Simulation summary

With HSE06, we obtain for C on N's site next to a vacancy of Al in wurtzite AlN (P63mc) (net spin 0 μB at charge 0 and 1 μB at charge -1, in a metastable form at charge 0) (remark: one charge is never the lowest (negative U); the same atoms are lower as another defect; a lower electronic state was found; such barriers missed their lab check, and real ones can be far lower) a classical capture barrier from the configuration-coordinate curves (hole capture at charge -1) of 0.01 eV and a Marcus capture barrier (hole capture at charge -1) of 0.01 eV.

With RPBE on r2SCAN geometries, we obtain for Y diffusion by exchange with a vacancy in MoP (P-6m2) (occupying the Mo lattice site, associated with a missing Mo atom) (remark: not checked against measurements; a structure wasn't relaxed in its final electronic state; activation energies built on it missed their lab check) a migration barrier (within the (001) plane) of 3.82 eV, a upper bound on the migration barrier (in all three dimensions) of 5.15 eV and a top of the highest hop in which the guest moves (above the lowest guest-vacancy pair) of 1.85 eV.

With DD-PBE0, we obtain for self-trapped holes (a peroxide at charge +2) in amorphous InGaZnO4 of low density (5.53 g/cm³) (at most a few Å from an O site at E_VBM, starting coordination 1 × Ga (r = 1.95 Å) + 3 × Zn (r = 1.97, 2.04, 2.08 Å)) (remark: a learned potential made the glass; not checked against measurements, and a related check on crystals missed; one site in one model) a transition level below conduction band (+2/0) of 1.78 eV and a transition level above valence band (+2/0) of 1.71 eV.

Calculations on the reaction Si-N + H2 → Si-H + H-N of one molecule with one Si-N bond in amorphous Hf2Si2O5N2 (at one 1.71 Å bond picked for a low transition state, with the attacked Si bonded to 2 O and 2 N, and the leaving N to 1 Si and 3 Hf at angles of 84°, 123° and 134° to the bond) with PBE0-D3(BJ) on r2SCAN+rVV10 geometries (remark: not checked against measurements; a learned potential made the glass; the search is unsure in glasses with a metal) yield an energy of the molecule beside the bond before it reacts (relative to the free gas and the empty glass) of 0.02 eV.

With optB88-vdW//rev-vdW-DF2, we obtain for HI* → H* + I* on NiAl(110) (Al/Ni-terminated) with 7.5 I/nm² preadsorbed (surface cell area 0.94 nm²) (remark: the same calculation in rev-vdW-DF2 missed its lab check on clean surfaces' barriers; the barrier may be too high, as the path starts above the reactants' lowest state; the layer rearranges into a higher form than its reference, and a lower one may exist) an activation barrier from the adsorbed reactant of 0.60 eV and an energy of the transition state relative to the gas-phase reactant of 0.24 eV.

Calculations on a surface Cu atom (bonded to 8 Cu, and to Si of the adsorbate; level with the adsorbate-free surface's top heavy atom) beside reacted SiHCl3 (split into Cl2HSi (on Cu) and Cl (on Cu)) on bare Cu(100) (coverage 0.99 per nm²) with r2SCAN ΔSCF on r2SCAN+rVV10 geometries (remark: its lab check passed, but had no case like this; other products may be lower) yield a core-level Cu 2p3/2 binding energy (from the Fermi level, calibrated to one measured line) of 932.89 eV, a core-level Cu 2p3/2 binding-energy shift (relative to the substrate's own line) of 0.09 eV, an initial-state part of the Cu 2p3/2 shift (relative to the substrate's own line) of -0.01 eV and a final-state (screening) part of the Cu 2p3/2 shift (relative to the substrate's own line) of 0.10 eV.

With ωB97X-D3(BJ), we obtain for the gas-phase formation of BH₂Br and SiH₃Br from BHBr₂ and SiH₄ via ligand exchange a B-H distance (new bond in the first product) of 1.19 Å, a B-H Mayer bond order (new bond in the first product) of 0.98, a Hirshfeld charge on the B in the first product of 0.15 e, a Si-Br distance (new bond in the second product) of 2.21 Å, a Si-Br Mayer bond order (new bond in the second product) of 1.13 and a Hirshfeld charge on the Si in the second product of 0.31 e.

Calculations on Hf₀.₅Zr₀.₅O₂:Sc,W (12.5 and 6.25 cat%, respectively) in the monoclinic P21/c phase (unstressed, disorder represented by a single Hf₁₃Zr₁₃Sc₄W₂O₆₄ quasirandom cell) with r²SCAN (remark: not checked against measurements) yield an energy relative to the polar Pca21 phase of -60.4 meV per formula unit.

With r²SCAN, we obtain for a defect pair of an O self-interstitial and an O self-interstitial (Oᵢ–Oᵢ) in β-Ga₂O₃ (C2/m) (charge 0, at a 3-fold site of O, C1 but nearly Cs symmetry, local vibrational mode: the 2nd highest of 2, mainly a stretch of O-O) (remark: its lab check passed, but had no case like this) a harmonic wavenumber of 970 cm-1, a harmonic wavenumber (80-site cell, one k-point) of 968 cm-1, a harmonic wavenumber (¹⁸O in place of ¹⁶O at both of the defect's O) of 947 cm-1 and a harmonic wavenumber (¹⁸O in place of ¹⁶O at an O 1.47 Å from the defect's O) of 940 cm-1.

With HSE06 on r2SCAN geometries, we obtain for Si_In at the P-core Lomer edge dislocation in InP (F-43m) (Burgers vector 1/2⟨110⟩, line along ⟨110⟩, glide plane (001), core structure: 5/7 ring, one defect per 16.7 Å of line) (remark: the same calculation in r2SCAN missed its lab check in Si; includes the potential of a charged line, which depends on the cell; the crystal between the cell's cores is strongly sheared) a binding energy to the dislocation (positive if they attract, Fermi level 0.44 eV above the valence band) of 0.84 eV and a binding energy to the dislocation (positive if they attract, Fermi level 0.91 eV above the valence band) of 0.84 eV.

With rev-vdW-DF2, we obtain for Si₂H₆ on the CH₂CHCH₂-modified NiSi₂(111) slab (silicon termination, initial CH₂CHCH₂ surface density 5.2 per nm²) (surface cell area 1.15 nm²) (remark: the surface itself rearranges; the layer rearranges into a lower form than its reference; the search may have missed a lower arrangement of the layer) a net Bader charge on the adsorbate of 0.00 e, a work function change on adsorption of 0.03 eV and a highest harmonic wavenumber of the adsorbate of 2161 cm-1.

With r²SCAN, we obtain for an O atom (bonded to 4 In at 2.05 to 2.22 Å) in amorphous In-Ga-Zn-O (In:Ga:Zn = 3:1:1) (defect-free, melt-quenched sample 7) (remark: such values missed their lab check; a learned potential made the glass) a quadrupole coupling C_Q of ¹⁷O of -2.44 MHz and a field-gradient asymmetry η of 0.40.

Calculations on a Cl atom (bonded to W; Cl-W 2.36 Å) of intact adsorbed WCl5 on bare CoSi2(111), ending in a Si-Co-Si trilayer (coverage 0.91 per nm²) with PBEsol ΔSCF on r2SCAN+rVV10 geometries (remark: its lab check passed, but had no case like this; may be in another magnetic state; at best metastable, as a reacted form is lower; a charge-transfer final state, so the main line may lie higher) yield a core-level Cl 2p3/2 binding energy (from the Fermi level, calibrated to one measured line) of 197.44 eV.

Calculations on a single W adatom on Au(111) with transition-state theory on PBEsol with r2SCAN+rVV10's prefactor (remark: the same calculation in r2SCAN+rVV10 missed its lab check on barriers; the adatom is metastable, as it's lower once it enters or rearranges the surface; the prefactor is assumed, and may be tenfold off) yield a rate per path of exchange with a surface atom (25 °C) of 2.5e+07 s⁻¹, a rate per path of exchange with a surface atom (100 °C) of 2.3e+08 s⁻¹, a rate per path of exchange with a surface atom (250 °C) of 3.1e+09 s⁻¹ and a rate per path of exchange with a surface atom (400 °C) of 1.3e+10 s⁻¹.

Calculations on the band of the O-H stretch of OH bonded to Si (2 modes per cell) at the reacting site after the step O-H* + O-HfBr3* → (O)2HfBr2* + HBr (earlier: HfBr4 binds at O-H and loses Br as HBr) on amorphous SiO₂ with a surface OH density of 4.1 nm⁻² (cell area 1.5 nm²) with GGA-PBEsol (remark: not checked against measurements; one small patch, and a learned potential made the glass; the product may have lower forms) yield an infrared intensity (per cell, field normal to the surface) of 38 km/mol.

With HSE06-D3(BJ)//r2SCAN+rVV10 with a CCSD(T) cluster correction, we obtain for the etch step (*N)2(*NH)SiCl + HF(g) + NH3(g) → (*N)2SiClF + *NH2 + NH3(g) (HF breaking the Si-N back bond (to *NH), with NH3 as the proton's relay) on β-Si₃N₄(0001) surface with 6.0 Cl atoms and 6.0 NH groups per nm² (1.50 nm² surface cell) (remark: r2SCAN+rVV10 missed its lab check on barriers; other bonds change too; the path runs on past a lower adduct; the saddle may be that of another motion) an activation barrier (from an intermediate) of 2.63 eV, a transition-state energy (relative to the separated reactants) of 1.33 eV, a reverse barrier (from an intermediate) of 1.56 eV and an overall barrier (largest rise from any state to a later one, desorption included) of 2.80 eV.